Calculated properties

Compound; System; Theory; Remark; ³¹P principal hyperfine coupling constant (smallest in magnitude) [MHz]; Median-magnitude eigenvalue of A(³¹P) [MHz]; Largest-magnitude principal value of the ³¹P hyperfine tensor [MHz]
cubic gallium monophosphide; Si_Ga–V_Ga, charge -1, spin 1/2, about C1 symmetry, nucleus: P with 3 Ga at 2.31 to 2.33 Å, 3.63 Å from the atom with the most spin; HSE06 hybrid DFT; "rough, as it's sensitive to the k-mesh; the isotropic part lacks core polarization"; 33.3; 34.0; 52.1